DFT results

Sr2RuTiO6 [I4/m] was studied in GGA-PBEsol (remark: doubtful), where its degree of spin polarisation around E_F equals -70.78 %.